W₂RhAg (P4/mmm, tetragonal) / DFT-PBEsol / DOS within ~0.4 eV of E_F 0.828 states/eV per atom
TaCo₂ (Cmmm, orthorhombic) / DFT-r2SCAN / E_form -0.1 eV atom⁻¹